1. Li2PtF6 [P4_2/mnm, #136]: HSE06@PBE calculated minimum vertical band gap 4.757 eV
2. CaCdZnO3 [P3m1], -1.5% biaxial strain in the (0001) plane: PBEsol E(ε) − E(0) 2.786 meV atom⁻¹, mean biaxial stress (tension positive) -1.833 GPa